First-principles data

C$_{3}$N$_{2}$H$_{4}$I in C2/m
functional: HSEsol
calculated smallest valence-to-conduction band gap at the same k-point: 3.843 eV

nickel zinc oxide (Ni$_{4}$ZnO$_{5}$) in C2/m, (100) face, 4.3 Å thick
functional: r2SCAN
remark: not the ground state
spin polarisation near the Fermi level: 10.40 %
maximum local spin moment: 1.472 μB

TaV2SnS8 in P2/m
functional: rev-vdW-DF2
formation enthalpy: -0.86 eV atom⁻¹

titanium tin platinum sulfide (Ti$_{2}$SnPtS$_{8}$) in P3m1, neutral antisite Sn on the S sublattice (SnS) (site 5 of 8), 36-site supercell
functional: rev-vdW-DF2
calculated HOMO-LUMO gap: 0.000 eV

ordered Hf$_{0.2}$Ti$_{0.8}$Te$_{2}$ in P$\bar{3}$m1
functional: rVV10
density of electronic states g(E) within roughly 0.4 eV on either side of the Fermi level: 0.543 states/eV per atom

Hf-Ti-Ga compound Hf$_{2}$TiGa$_{2}$ in P4/mbm, (100) face, 6.9 Å thick
functional: PBEsol
net magnetic moment μ: 0.40 μ_B/atom

WN2 in P6422, (10-11) surface, 7.9 Å film
functional: HSE06
CBM depth below vacuum: 4.83 eV

CaYO2Cl in C2/m, (010) surface, 5.9 Å film
functional: HISS
calculated smallest valence-to-conduction band gap at the same k-point: 5.340 eV

rock-salt neodymium monophosphide, (001) face, 5.8 Å thick
functional: LDA+U+SOC
net magnetic moment μ: 1.46 μ_B/atom

Pd-Zn compound PdZn$_{3}$ in C2/m, neutral missing Zn atom (VZn) (site 3 of 3), 32-site supercell
functional: WC
density of electronic states g(E) within roughly 0.4 eV on either side of the Fermi level: 0.306 states/eV per atom

magnesium rhodium silicide (MgRh$_{2}$Si) in Cmcm, (001) face, 10.5 Å thick
functional: r2SCAN
surface formation energy: 2.00 J/m²

hafnium iron nickel silicide (HfFeNiSi$_{2}$) in I$\bar{4}$m2, Sb on the Si site (SbSi), site fraction 1/10
functional: PBEsol
density of electronic states g(E) within roughly 0.4 eV on either side of the Fermi level: 0.655 states/eV per atom